| Crystal | Case | Theory | Remark | Infrared intensity (per cell, summed over both in-plane directions) [km/mol] |
|---|---|---|---|---|
| α-cristobalite SiO2(101) with 4.9 single silanols per nm² | band of the N-H stretch of NH bonded to C and Hf (one mode per cell) at the reacting site after the step O-HfCl3* + MeNH2 → O-HfCl2(NHMe)* + HCl (earlier: HfCl4 binds at O-H and loses Cl as HCl), 1.6 nm² cell | DFT (PBEsol) | not checked against measurements; another conformer than in r2SCAN+rVV10; the product may have lower forms; rough, from few k-points | 15 |